Calculations on the band of the Si-Ge stretch of GeH3 bonded to Si (mixed with the motion of the slab's own bonds; 2 modes per cell) at the reacting site after the step Ge2H6(g) → GeH3* + GeH3* (at the two atoms of one dimer (bare Si and bare Si)) on H/Si(001)-(2×1) (fully covered apart from the reacting sites) (2.4 nm² surface cell) with r2SCAN+rVV10 (remark: the product may have lower forms; less sure, as it couples to atoms that were held) yield a harmonic wavenumber (intensity-weighted mean) of 414 cm-1. Calculations on the SiH$_{3}$SiHCl + H⁺ + 2e⁻ channel in the electron ionization of gas-phase Si$_{2}$H$_{5}$Cl (parent molecule: chlorodisilane) with r2SCAN-D4//ωB97X-D3(BJ) (remark: not checked against measurements) yield a thermochemical threshold energy at 0 K of 17.17 eV. Calculations on the gas-phase dissociative ionization e⁻ + Ag(OH) → Ag⁺ + OH + 2 e⁻ with B2GP-PLYP-D3(BJ)//ωB97X-D3(BJ) (remark: not checked against measurements) yield a thermochemical threshold energy at 0 K of 9.86 eV. Calculations on β-Si$_{3}$N$_{4}$(0001) with 6.0 NH$_{2}$ and 6.0 NH per nm², after F-for-NH$_{2}$ exchange at 6.0 per nm² (1.50 nm² supercell) with r2SCAN+rVV10 (remark: from a provisional projection) yield a mean F-Si ICOHP (added F bonded to 1 Si) of -8.79 eV and a mean F-Si bond order ICOBI (added F bonded to 1 Si) of 0.65. Calculations on a bilayer of H-WSTe (Te-W-S from the bottom) on WSe2 midway between AbA BcB and AbA CaC stacking (stacking sequence read from the bottom up, capital letters denote anions, lattice-matched by strain) with HSE06-D3(BJ) on r2SCAN+rVV10 geometries (remark: not checked against measurements; sensitive to the layer spacing, which this method didn't relax) yield an energy relative to AbA BcB stacking of 21.81 meV per unit cell. Calculations on an isolated neutral Mn–Sr atom pair (zero of energy at infinitely separated atoms, lowest electronic state obtained) with scalar-relativistic r2SCAN (remark: not checked against measurements) yield an interaction energy (2 Å apart) of 1.791 eV, an interaction energy (2.2 Å apart) of 1.023 eV, an interaction energy (2.4 Å apart) of 0.647 eV, an interaction energy (2.6 Å apart) of 0.238 eV, an interaction energy (2.8 Å apart) of -0.045 eV and an interaction energy (3 Å apart) of -0.153 eV. Calculations on flake-C13 adsorbed on Ir(111) (flake-C13: three fused rings of six bare carbon atoms, around one that they share) with rev-vdW-DF2 yield a net Bader charge on the adsorbate of -1.61 e, a work function change on adsorption (one adsorbate per 1.61 nm²) of -0.25 eV and a highest harmonic wavenumber of the adsorbate of 1287 cm-1. Calculations on substitutional N_O in a TiN(111)/o-Hf$_{0.5}$Zr$_{0.5}$O$_{2}$/TiN(111) stack (site coordinated to 3 Ti and 1 Zr, 1.1 Å from the electrode's surface plane at interface 1, 6.3×10¹³ cm⁻²) with r2SCAN (remark: one site in one model) yield a number of Bader electrons that the electrode gains from the defect of -0.09, a length of the N atom's shortest bond, to Ti of 1.98 Å and a Bader charge of the N atom of -1.67 e. With rev-vdW-DF2, we obtain for CH$_{3}$C(O)C(CH)CH$_{2}$/Ru(10$\bar{1}$1) (remark: this method missed its lab check) a formation energy (against CH4(g), H2O(g) and H2(g)) of 3.28 eV. Calculations on a pair made of a substitutional Mo atom and a monovacancy (Mo$_\text{Nb}$–V$_\text{Nb}$) in Nb (lowest-energy state along the hop path) with PBEsol (remark: a rival form or path lies close; this method missed its lab check) yield an isotropic principal value of the elastic dipole (positive if it expands the crystal) of -11.7 eV. With HSE06, we obtain for polar orthorhombic (Pca21) HfO2 with Nd on 12.5% of the cation sites and compensating vacancies on 3.12% of the O sites (stress-free, one quasi-random Hf28Nd4O62 cell, single domain, axis 1 the long one and 3 along the polarization as counted from fluorite) (remark: not checked against measurements; the polar phase is strongly distorted) an elastic constant C11 of 284 GPa, an elastic constant C22 of 399 GPa, an elastic constant C33 of 383 GPa, an elastic constant C23 of 129 GPa, an elastic constant C13 of 75 GPa and an elastic constant C12 of 114 GPa. Calculations on the gas-phase dissociation SiMe2(NHSiMe3) → SiMe(NHSiMe3) + CH3 with ωB97M-V//ωB97X-D3(BJ) (remark: not checked against measurements) yield a bond dissociation energy at 0 K of 2.03 eV.